Calculated properties

Na2Au (I4/mcm) by r2SCAN meta-GGA -> reflectance (450 nm) 64 %, reflectance (550 nm) 77 %, reflectance (633 nm) 82 %, reflectance (650 nm) 82 %
Y8SiSe3S4 (#166) by r2SCAN meta-GGA -> reflectance (450 nm) 21 %, reflectance (550 nm) 28 %, reflectance (633 nm) 36 %, reflectance (650 nm) 43 %
La6RuAu5 (#71) by r2SCAN meta-GGA -> reflectance (450 nm) 50 %, reflectance (550 nm) 63 %, reflectance (633 nm) 59 %, reflectance (650 nm) 57 %
Y2RhAu3Ga4 (P-4m2) by r2SCAN meta-GGA -> reflectance (450 nm) 47 %, reflectance (550 nm) 51 %, reflectance (633 nm) 54 %, reflectance (650 nm) 56 %
SmIr2Ge2 (#129) by r2SCAN meta-GGA -> reflectance (450 nm) 43 %, reflectance (550 nm) 50 %, reflectance (633 nm) 52 %, reflectance (650 nm) 53 %
HfZn2Ge (#123) by r2SCAN meta-GGA -> reflectance (450 nm) 60 %, reflectance (550 nm) 54 %, reflectance (633 nm) 53 %, reflectance (650 nm) 53 %
MnPt4Cu4 (I4/mmm) by r2SCAN meta-GGA -> reflectance (450 nm) 56 %, reflectance (550 nm) 61 %, reflectance (633 nm) 63 %, reflectance (650 nm) 64 %
YNiGaGe2 (#65) by r2SCAN meta-GGA -> reflectance (450 nm) 50 %, reflectance (550 nm) 51 %, reflectance (633 nm) 49 %, reflectance (650 nm) 48 %
Sr2ZnSn3 (#25) by r2SCAN meta-GGA -> reflectance (450 nm) 46 %, reflectance (550 nm) 47 %, reflectance (633 nm) 41 %, reflectance (650 nm) 40 %
Ca3ZnIn (Cmcm) by r2SCAN meta-GGA -> reflectance (450 nm) 50 %, reflectance (550 nm) 54 %, reflectance (633 nm) 71 %, reflectance (650 nm) 72 %
PdAuS2 (#166) by r2SCAN meta-GGA -> reflectance (450 nm) 41 %, reflectance (550 nm) 41 %, reflectance (633 nm) 45 %, reflectance (650 nm) 45 %
MgZrPt2Bi2 (#122) by r2SCAN meta-GGA -> reflectance (450 nm) 47 %, reflectance (550 nm) 48 %, reflectance (633 nm) 49 %, reflectance (650 nm) 48 %
Mo3NiPtN (#198) by r2SCAN meta-GGA -> reflectance (450 nm) 63 %, reflectance (550 nm) 65 %, reflectance (633 nm) 63 %, reflectance (650 nm) 64 %
MgTiZn2 (Fm-3m) by r2SCAN meta-GGA -> reflectance (450 nm) 45 %, reflectance (550 nm) 50 %, reflectance (633 nm) 49 %, reflectance (650 nm) 49 %
CuAgSb (#216) by r2SCAN meta-GGA -> reflectance (450 nm) 53 %, reflectance (550 nm) 25 %, reflectance (633 nm) 41 %, reflectance (650 nm) 58 %
Cu5Au2Ge (#139) by r2SCAN meta-GGA -> reflectance (450 nm) 54 %, reflectance (550 nm) 62 %, reflectance (633 nm) 70 %, reflectance (650 nm) 71 %
Sr2AuSn6 (#38) by r2SCAN meta-GGA -> reflectance (450 nm) 54 %, reflectance (550 nm) 60 %, reflectance (633 nm) 64 %, reflectance (650 nm) 64 %
Ag3Ga4 (#12) by r2SCAN meta-GGA -> reflectance (450 nm) 77 %, reflectance (550 nm) 76 %, reflectance (633 nm) 74 %, reflectance (650 nm) 74 %
Sc2Cu2In (#127) by r2SCAN meta-GGA -> reflectance (450 nm) 54 %, reflectance (550 nm) 50 %, reflectance (633 nm) 51 %, reflectance (650 nm) 54 %
BaIn5 (Cmmm) by r2SCAN meta-GGA -> reflectance (450 nm) 71 %, reflectance (550 nm) 77 %, reflectance (633 nm) 79 %, reflectance (650 nm) 79 %
IrPd3Al4 (#123) by r2SCAN meta-GGA -> reflectance (450 nm) 31 %, reflectance (550 nm) 44 %, reflectance (633 nm) 58 %, reflectance (650 nm) 61 %
Ti2Nb3Al4 (C2/m) by r2SCAN meta-GGA -> reflectance (450 nm) 52 %, reflectance (550 nm) 53 %, reflectance (633 nm) 56 %, reflectance (650 nm) 56 %
Sc6Ru5Sb (#71) by r2SCAN meta-GGA -> reflectance (450 nm) 43 %, reflectance (550 nm) 45 %, reflectance (633 nm) 48 %, reflectance (650 nm) 48 %
CuTa4Se8 (#194) by r2SCAN meta-GGA -> reflectance (450 nm) 36 %, reflectance (550 nm) 31 %, reflectance (633 nm) 30 %, reflectance (650 nm) 29 %
Zr4AlC2 (#63) by r2SCAN meta-GGA -> reflectance (450 nm) 43 %, reflectance (550 nm) 44 %, reflectance (633 nm) 42 %, reflectance (650 nm) 42 %
WPd6Au (#123) by r2SCAN meta-GGA -> reflectance (450 nm) 65 %, reflectance (550 nm) 66 %, reflectance (633 nm) 69 %, reflectance (650 nm) 69 %
CrPd3 (#139) by r2SCAN meta-GGA -> reflectance (450 nm) 54 %, reflectance (550 nm) 58 %, reflectance (633 nm) 65 %, reflectance (650 nm) 66 %
Y2Pt6B (#164) by r2SCAN meta-GGA -> reflectance (450 nm) 53 %, reflectance (550 nm) 49 %, reflectance (633 nm) 53 %, reflectance (650 nm) 53 %
CaB12 (#225) by r2SCAN meta-GGA -> reflectance (450 nm) 35 %, reflectance (550 nm) 35 %, reflectance (633 nm) 38 %, reflectance (650 nm) 39 %
ordered RuTe1.5Se0.5 (#6) by r2SCAN+rVV10 -> reflectance (450 nm) 47 %, reflectance (550 nm) 47 %, reflectance (633 nm) 48 %, reflectance (650 nm) 49 %
PtRhS4 (#12) by r2SCAN+rVV10 -> reflectance (450 nm) 47 %, reflectance (550 nm) 43 %, reflectance (633 nm) 41 %, reflectance (650 nm) 40 %
Sc4Ga5Si2 (#10) by r2SCAN meta-GGA -> reflectance (450 nm) 55 %, reflectance (550 nm) 52 %, reflectance (633 nm) 53 %, reflectance (650 nm) 53 %